Calculated properties

We ran DFT-LDA on TiSi2C3 [P3m1] (-1.5% biaxial strain in the (0001) plane) and found that its mean atomic volume is 10.6 A^3/atom.